r²SCAN+rVV10 predicts that CrZrF₆ in P1̄, No. 2 has a mass per unit volume of 3.81 g/cm^3, a decomposition energy ΔE_d (compound minus competing phases) of 79 meV/atom and a cohesive energy of 5.40 eV/atom.
DFT (r2SCAN) gives FeIr₂ in Immm, No. 71 a formation energy from the elements of -0.05 eV/atom.